Computed values

HSE06 hybrid DFT predicts that C at an interstitial site near the interface between (0001)-oriented 4H-SiC and its Al2O3 overlayer (a-Al2O3 on 4H-SiC(000-1), C face, interface 2, 0.5 Å into the Al2O3, neighbours 1 C, 3 Si at q = +2, 2 Al, 1 C, 1 Si at q = -4) (remark: one site in one model; involves a charge that breaks a bond of the interface's own; the defect moves or rebonds away from this site) has a M_tot (spin) for charge state -4 of 0.00 Bohr magnetons, a nearest-neighbour distance of the C atom (C–C), q = -4 of 1.389 angstrom and an IAO partial charge on C (charge state -4) of -0.53 e.

HSE06 on r2SCAN geometries predicts that an O atom (bonded to 1 In and 3 Ga at 1.87 to 2.29 Å) in In-Ga-O in the amorphous phase (In:Ga at. ratio 1:5) (quenched, defect-free, sample ID 8) (remark: such values missed their lab check; a learned potential made the glass) has a ¹⁷O C_Q of -3.39 MHz.

r2SCAN+rVV10 predicts that a polar Pca2_1 ZrO2(111) slab between the (0001) faces of two ruthenium electrodes shorted together (6 cation planes thick, hcp Ru strained to fit the film, abrupt single-domain model, polarization counted from cubic fluorite, with 1/2 H added for each outermost cation at its top interface, polarized away from the top interface) (remark: not checked against measurements; includes any change in the interface's reconstruction) has a change in total energy upon H addition to the stoichiometric interface, vs. H2 at 0 K, uncorrected of -0.33 eV per H added.

HSE06 hybrid DFT predicts that a Si dangling bond (backed by three Si, a centre of the Pb family) with added O near the interface of Si(001)/Si4O5N2 system (in the silicon, 0.9 Å away from interface 1) (remark: one site in one model; the site was built around H, so may be tight; a lower structure may be missing; the passivant also bonds to other atoms; its rebonding leaves an atom further out short of a bond; not checked against measurements) has a detachment energy of oxygen as a free atom, with the charge state staying at +1 of 6.65 eV, a detachment energy of oxygen as a free atom, with the charge state staying at 0 of 6.29 eV, a detachment energy of oxygen as a free atom, with the charge state staying at -1 of 6.35 eV, a binding energy referenced to a single O atom in vacuum (p-type limit with E_F at the Si VBM, positive for exothermic binding) of 6.50 eV, an oxygen binding energy referenced to the free atom for a Fermi level in the middle of the silicon band gap (positive when bound) of 6.29 eV and a dissociation energy to release a free O atom with the Fermi level at the CBM of Si (positive if bound) of 6.35 eV.

optB86b-vdW on r2SCAN geometries gives vacancy-mediated rhodium diffusion in Mo2C (dimolybdenum carbide) (space group Pbcn) (on the Mo site, paired with a V_Mo, axes a < c < b, rich limits from the pure elements or spontaneous vacancy formation, competing phases ignored) (remark: the same calculation in r2SCAN missed its lab check; diffusion in real samples may be far faster) an E_a for diffusion, equilibrium c_v, Mo-rich of 5.14 eV and an E_a for diffusion, equilibrium c_v, C-rich of 4.86 eV.

r2SCAN ΔSCF on r2SCAN+rVV10 geometries predicts that a Cl atom (in Cl3Si; bonded to Si; one of 3 alike) of reacted SiCl4 (split into Cl3Si (on Si) and Cl (on Si)) on bare Si(111), with adatoms and rest atoms (2×2) (coverage 0.65 per nm²) (remark: its lab check passed, but had no case like this; the real surface's full reconstruction is left out; other products may be lower) has a Cl 2p3/2 core-level binding energy (CLBE, from the surface's pre-adsorption vacuum level, aligned to one measured peak) of 204.63 eV.

transition-state theory on RPBE with PBEsol's prefactor predicts that an individual Os atom on the (110) surface of Rh (remark: the same calculation in r2SCAN+rVV10 missed its lab check on barriers; functionals disagree on its spin) has a site-to-site jump frequency per path along the easiest direction at 25 °C of 120 s⁻¹, a site-to-site jump frequency per path along the easiest direction at 100 °C of 13000 s⁻¹, a site-to-site jump frequency per path along the easiest direction at 250 °C of 2.7e+06 s⁻¹ and a site-to-site jump frequency per path along the easiest direction at 400 °C of 5.1e+07 s⁻¹.

DD-PBE0 on HSE06 geometries predicts that the (Mg_Ga–V_P) defect complex in 3C-gallium phosphide (charge +1, spin 1/2, about C3v symmetry, nucleus: P with 4 Ga at 2.32 to 2.39 Å, 2.32 Å from the atom with the most spin, mean of 3 alike) (remark: this charge is never the stable one) has a ∫(ρ↑ − ρ↓) dV over the atom's Voronoi cell of 0.018 electrons.